Computed values

crystal  method  energy change on moving from the terrace to the foot of the step [eV]
lone Au adatom at a B-type step edge on the Au(111) surface  GGA-PBEsol  -0.689